Formula & Symmetry & System & Functional & Valence band maximum below the vacuum level [eV] \\
\hline
Ba3Cd4O7 & C2/m & (102) surface & r2SCAN meta-GGA & 4.30 \\